When 2H-MoTe$_2$ (P63/mmc) substitutionally doped with tantalum to 2.6×10²⁰ cm⁻³ (2% of the molybdenum sites) (bulk layered crystal, periodic array of neutral dopants, at the undoped r2SCAN+rVV10 lattice, no spin-orbit coupling) is calculated with LAK on r2SCAN+rVV10 geometries (remark: not checked against measurements), the energy of the conduction valley at K relative to the band edge in the undoped host is 0.171 eV, the doped-minus-undoped energy of the conduction valley at K relative to the conduction band edge is 0.004 eV, the K valley depth below the valence band maximum (undoped host) is 0.025 eV and the change on doping in the depth of the valence valley at K below the valence band edge is -0.013 eV.
We ran LAK on r2SCAN+rVV10 geometries on 2H-MoTe$_2$:S (P63/mmc, 6.25% Te-site substitution, [S] = 1.6×10²¹ cm⁻³) (bulk layered crystal, periodic array of neutral dopants, at the undoped r2SCAN+rVV10 lattice, no spin-orbit coupling) (remark: not checked against measurements) and found that its energy of the conduction valley at K relative to the band edge in the undoped host is 0.171 eV, its K valley depth below the valence band maximum (undoped host) is 0.025 eV and its change on doping in the depth of the valence valley at K below the valence band edge is 0.103 eV.
When 2H-MoTe2 (P63/mmc) with Hf on 4.17% of the Mo sites (5.4×10²⁰ cm⁻³) (bulk layered crystal, periodic array of neutral dopants, at the undoped r2SCAN+rVV10 lattice, site symmetry mm2, no spin-orbit coupling) is calculated with r2SCAN on r2SCAN+rVV10 geometries (remark: not checked against measurements; another form is close in energy, and other methods may prefer it; its carriers are neither clearly free nor bound), the energy of the conduction valley at K relative to the band edge in the undoped host is 0.139 eV, the doped-minus-undoped energy of the conduction valley at K relative to the conduction band edge is 0.017 eV and the K valley depth below the valence band maximum (undoped host) is 0.071 eV.
We ran LAK on r2SCAN+rVV10 geometries on 2H-MoS$_2$ (P63/mmc) substitutionally doped with selenium to 3.7×10²⁰ cm⁻³ (1% of the sulfur sites) (bulk layered crystal, periodic array of neutral dopants, at the undoped r2SCAN+rVV10 lattice, no spin-orbit coupling) (remark: not checked against measurements) and found that its energy of the conduction valley at K relative to the band edge in the undoped host is 0.038 eV and its doped-minus-undoped energy of the conduction valley at K relative to the conduction band edge is 0.009 eV.
When 2H-MoTe$_2$:N (P63/mmc, 6.25% Te-site substitution, [N] = 1.6×10²¹ cm⁻³) (bulk layered crystal, periodic array of neutral dopants, at the undoped r2SCAN+rVV10 lattice, no spin-orbit coupling) is calculated with HSE06 on r2SCAN+rVV10 geometries (remark: not checked against measurements), the energy of the conduction valley at K relative to the band edge in the undoped host is 0.175 eV and the K valley depth below the valence band maximum (undoped host) is 0.054 eV.